Computed values

formula	symmetry	system	theory	electron work function [eV]	measured
Y8P3Te4S	R-3m, #166	(0001) slab, outermost layer half a plane of Te, subsurface 4 Y	r2SCAN+rVV10	4.67	-
Ca2MgRh4Ge3	P-4m2, #115	(1 0 1) slab, outermost layer MgRh, subsurface RhGe	r2SCAN	4.02	-
Sc2BC2	I4/mmm	(110) surface, ending in Sc2BC2 over Sc2BC2	r2SCAN	3.22	-
Ba10Cu5O17	P-1, #2	(0 1 0) slab, outermost layer O, subsurface Ba and Cu	r2SCAN	2.64	-
ZrAu2	I4/mmm	(101) surface, ending in Au over Au	r2SCAN	4.55	-
Sc5Bi3S	P6_3/mcm, #193	(0001) slab, outermost layer Sc (out of Sc2S), subsurface Sc3Bi3	r2SCAN	2.93	-
K2Hg7	P-3m1, #164	(10-11) slab, outermost layer Hg, subsurface 2 Hg, Hg and 2 K	r2SCAN	3.61	-
Cr3Si4	I4/mmm, #139	(0 0 1) slab, outermost layer Si, subsurface Cr	r2SCAN	4.49	-
Sc3Mn3Al7Si5	P63/mmc	(10-11) surface, ending in 3 Si over Sc	r2SCAN	4.18	-
Zr5C4	R-3m, #166	(10-14) slab, outermost layer Zr (out of ZrC), subsurface C (out of ZrC), Zr (out of ZrC), C (out of ZrC) and Zr	r2SCAN	3.53	-
Sn2TeSe	R3m, #160	(0001) slab, outermost layer Sn, subsurface Te	r2SCAN+rVV10	3.41	-
HoCuSi	P6_3/mmc, #194	(10-10) slab, outermost layer half a plane of Ho, subsurface CuSi	r2SCAN	2.33	-
MgTaIr2	I4/mmm, #139	(1 0 1) slab, outermost layer half a plane of Mg, subsurface Ir	r2SCAN	4.10	-
ZrVGe	I4/mmm, #139	(1 0 3) slab, outermost layer half a plane of V, subsurface Ge	r2SCAN	4.14	-
Fe3O4	Imma, #74	(1 1 0) slab, outermost layer Fe, subsurface Fe2O4	r2SCAN	3.72	Fe3O4 (magnetite, Fd-3m): work function 5.2 eV (approximate value)
Y3Mg3RhPtCu	P-6, #174	(10-10) slab, outermost layer YMgCu, subsurface Mg and Rh	r2SCAN	3.31	-
orthorhombic perovskite SmNiO3	-	(1 0 0) slab, outermost layer 2 O, subsurface Sm	r2SCAN	5.77	-
Ca3YV4O12	Pm, #6	(1 0 0) slab, outermost layer 2 O, subsurface O, CaYV2, O, 2 O, 2 O and O	r2SCAN	3.54	-
Hf3Mn2Ga6	Pmmn, #59	(0 0 1) slab, outermost layer Ga, subsurface Ga and 4 Mn	r2SCAN	4.55	-
LaCo3Ga2	P6/mmm, #191	(0001) slab, outermost layer LaCo9, subsurface La2Ga6	r2SCAN	3.70	-
CaMg4Sn2	P4_2/mnm, #136	(2 1 1) slab, outermost layer Mg, subsurface MgSn	r2SCAN	3.72	-
NdZnSn	P63/mmc	(10-10) surface, ending in 0.5 Nd (out of 2 Nd) over Zn (out of ZnSn), Sn (out of ZnSn), 1.5 Nd (out of 2 Nd) and ZnSn	r2SCAN	2.91	-
L12 ScIr3	Pm-3m	(111) surface, ending in ScIr3 over ScIr3	r2SCAN	4.50	-
Au2InGa	P2_1/m, #11	(0 0 1) slab, outermost layer half a plane of Ga, subsurface In	r2SCAN	4.28	-
LuRh2 Laves phase	-	(1 1 1) slab, outermost layer half a plane of Lu, subsurface 3 Rh	r2SCAN	3.25	-
Ga	Cmce	(100) surface, ending in Ga over Ga	r2SCAN	4.46	Ga (Cmce): work function 4.32 eV (polycrystal, photoelectric effect)
SrAu2Ge2	I4/mmm, #139	(1 0 1) slab, outermost layer half a plane of Sr, subsurface Au	r2SCAN	3.18	-
BaNi9P5	P63/mmc	(10-10) surface, ending in half a plane of Ba over 2 Ni	r2SCAN	3.13	-
Ho2Zn17	R-3m, #166	(01-12) slab, outermost layer 3 Zn, subsurface 3 Zn and Ho	r2SCAN	4.20	-
NdPtSn	P-62m	(0001) surface, ending in Nd3Pt over Pt2Sn3	r2SCAN	3.01	-
CePd2As2	I4/mmm, #139	(1 0 3) slab, outermost layer Pd, subsurface As	r2SCAN	3.91	-
Sc5ZrZn4	P4/mmm	(001) surface, ending in Zr over Sc	r2SCAN	3.32	-